Calculated properties

At the r²SCAN hyperfine tensor level, the neutral VV center in 3C-SiC with Ge at the side site under (−0.5, +1.4, −1)% strain shows an electron–nuclear dipolar coupling b for the ¹³C nucleus at C1 of 22.9 MHz.
According to r²SCAN hyperfine tensor, NV⁻ in 3C-SiC with side Sn and back Sn at (+2, +2, 0)% strain has an electron–nuclear dipolar coupling b for the ¹³C nucleus at C1 of 18.7 MHz.
According to r²SCAN hyperfine tensor, NV⁻ in diamond with cap Si+Si+Si has an electron–nuclear dipolar coupling b for the ¹³C nucleus at C1 of 28.6 MHz.